Crystal & Method & Remark & Result \\
\hline
single W adatom at a close-packed step of Pt(100) & transition-state theory on r2SCAN+rVV10 & this method missed its lab check on barriers; the adatom is metastable, as it's lower once it enters or rearranges the surface; the program warned about an electronic state; the prefactor is assumed, and may be tenfold off & step-down rate per path via exchange with a step-edge atom at 25 °C 5.5e+09 s⁻¹; step-down rate per path via exchange with a step-edge atom at 100 °C 2e+10 s⁻¹; step-down rate per path via exchange with a step-edge atom at 250 °C 8.7e+10 s⁻¹ \\
single Zr adatom at a close-packed step of V(110) & transition-state theory on r2SCAN+rVV10 with PBEsol's prefactor & this method missed its lab check on barriers; the search for paths was incomplete; the prefactor is assumed, and may be tenfold off & step-down rate per path via exchange with a step-edge atom at 25 °C 0.11 s⁻¹; step-down rate per path via exchange with a step-edge atom at 100 °C 53 s⁻¹; step-down rate per path via exchange with a step-edge atom at 250 °C 57000 s⁻¹; step-down rate per path via exchange with a step-edge atom at 400 °C 2.8e+06 s⁻¹ \\